DFT results

At the PBEsol level, Si with 2 C, 1 Ge and 1 H added and 1 host atom(s) removed (charge state −1, configuration 991058) shows a total energy change from the initial state of -0.55 eV.